First-principles data

Task: estimate the G₀W₀@r2SCAN result for PdSbTe (No. 198).
Answer: inelastic lifetime τ of 2 eV electrons in the G0W0 approximation 7.1 fs, inelastic mean free path (IMFP) of 2 eV electrons from G₀W₀ 2.1 nm, inelastic mean free path (IMFP) of 5 eV electrons from G₀W₀ 1.4 nm, quasihole lifetime at 2 eV from one-shot GW 9.6 fs and inelastic mean free path (IMFP) of 2 eV holes from G₀W₀ 3.11 nm

Q: What does G₀W₀@r2SCAN give for Cu2HfIn (No. 225)?
A: The inelastic lifetime τ of 2 eV electrons in the G0W0 approximation is 7.4 fs, the inelastic mean free path (IMFP) of 2 eV electrons from G₀W₀ is 3.2 nm, the inelastic mean free path (IMFP) of 5 eV electrons from G₀W₀ is 1.05 nm, the quasihole lifetime at 2 eV from one-shot GW is 13.8 fs and the inelastic mean free path (IMFP) of 2 eV holes from G₀W₀ is 8.4 nm.

Q: What does G₀W₀@r2SCAN give for Lu4Ni2C5 (Pmm2)?
A: The inelastic lifetime τ of 2 eV electrons in the G0W0 approximation is 5.5 fs, the inelastic mean free path (IMFP) of 2 eV electrons from G₀W₀ is 2.8 nm, the inelastic mean free path (IMFP) of 5 eV electrons from G₀W₀ is 0.9 nm, the quasihole lifetime at 2 eV from one-shot GW is 7.6 fs and the inelastic mean free path (IMFP) of 2 eV holes from G₀W₀ is 1.0 nm.

Q: What does G₀W₀@r2SCAN give for AgSiY (No. 189)?
A: The inelastic lifetime τ of 2 eV electrons in the G0W0 approximation is 9.6 fs, the inelastic mean free path (IMFP) of 2 eV electrons from G₀W₀ is 2.9 nm, the inelastic mean free path (IMFP) of 5 eV electrons from G₀W₀ is 0.7 nm, the quasihole lifetime at 2 eV from one-shot GW is 7.4 fs and the inelastic mean free path (IMFP) of 2 eV holes from G₀W₀ is 2.8 nm.

Q: What does G₀W₀@r2SCAN give for AuITe2 (No. 51)?
A: The inelastic lifetime τ of 2 eV electrons in the G0W0 approximation is 7.9 fs, the inelastic mean free path (IMFP) of 2 eV electrons from G₀W₀ is 1.92 nm, the inelastic mean free path (IMFP) of 5 eV electrons from G₀W₀ is 2.2 nm, the quasihole lifetime at 2 eV from one-shot GW is 5.5 fs and the inelastic mean free path (IMFP) of 2 eV holes from G₀W₀ is 2.1 nm.

Task: estimate the G₀W₀@r2SCAN result for Ag3Sb (No. 225).
Answer: inelastic lifetime τ of 2 eV electrons in the G0W0 approximation 10.7 fs, inelastic mean free path (IMFP) of 2 eV electrons from G₀W₀ 8.3 nm, inelastic mean free path (IMFP) of 5 eV electrons from G₀W₀ 2.7 nm, quasihole lifetime at 2 eV from one-shot GW 9.6 fs and inelastic mean free path (IMFP) of 2 eV holes from G₀W₀ 8.5 nm

Task: estimate the G₀W₀@r2SCAN result for PdSrTl2 (No. 63).
Answer: inelastic lifetime τ of 2 eV electrons in the G0W0 approximation 8.5 fs, inelastic mean free path (IMFP) of 2 eV electrons from G₀W₀ 4.8 nm, inelastic mean free path (IMFP) of 5 eV electrons from G₀W₀ 0.8 nm, quasihole lifetime at 2 eV from one-shot GW 9.4 fs and inelastic mean free path (IMFP) of 2 eV holes from G₀W₀ 2.4 nm

Q: What does G₀W₀@r2SCAN give for C4OsSc3 (No. 71)?
A: The inelastic lifetime τ of 2 eV electrons in the G0W0 approximation is 7.1 fs, the inelastic mean free path (IMFP) of 2 eV electrons from G₀W₀ is 1.99 nm, the inelastic mean free path (IMFP) of 5 eV electrons from G₀W₀ is 0.5 nm, the quasihole lifetime at 2 eV from one-shot GW is 5.2 fs and the inelastic mean free path (IMFP) of 2 eV holes from G₀W₀ is 2.2 nm.